* Rb2MgFeH6 in P-3m1, (11-20) surface, 9.0 Å film: HSE12s calculated Eg 2.69 eV
* tetragonal HfZrCoSi₂ in I4̄m2, tetragonal: GGA-PBEsol (remark: doubtful: it relaxed to a cell whose proportions differ from the given one's by over 8%) calculated Eg 0.00 eV